First-principles data

| compound | case | theory | remark | Zr 3d core-level binding energy shift from the defect-free crystal [eV] | Zr 3d BE shift due to initial-state effects, relative to the perfect lattice [eV] | final-state contribution to the Zr 3d core-level shift relative to the perfect crystal [eV] |
|---|---|---|---|---|---|---|
| monoclinic ZrO2 | F_{O}-V_{O} complex, charge -1, on the O site with 4 Zr at 2.15 to 2.27 Å and the O site with 3 Zr at 2.05 to 2.16 Å, atom: Zr with 5 O at 2.10 to 2.25 Å and 1 F at 2.23 Å, 2.0 Å from the defect | r2SCAN ΔSCF | such values missed their lab check, which had only other elements | -2.58 | -1.33 | -1.25 |